Computed values

rev-vdW-DF2 run on H* on Ir(111) with 5.0 pre-adsorbed CH3C* per nm², supercell area of 1.61 nm² finished: minimum adsorbate–surface H–Ir distance = 1.60 Å
rev-vdW-DF2 run on atomic H on Al–Ir-terminated IrAl(110) in the presence of 2.9 adsorbed PF3 per nm², supercell area of 1.02 nm² finished: minimum adsorbate–surface H–Ir distance = 1.63 Å